{"formula": "K2PbF6 (potassium hexafluoroplumbate(IV))", "sg": "P-3m1", "xc": "r2SCAN meta-GGA", "volume per atom [Å³ per atom]": 15.9}
{"formula": "TiCuKSe3", "sg": "Cmc21", "xc": "r2SCAN meta-GGA", "volume per atom [Å³ per atom]": 23.7}